Calculated properties

Within DFT (LDA), Ti2Ba2PN3 (#74) (remark: doubtful: it includes the strain energy of another functional's geometry) is found to have an energy of mixing from BaTiN2 and BaTiP2 in the P4/nmm structure of 103.4 meV/atom.